Calculated properties

We ran PBE on Pb2TiSnO6 in P4/mmm, tetragonal (under 9 GPa) and found that its ΔV/V0 is -4.946 %.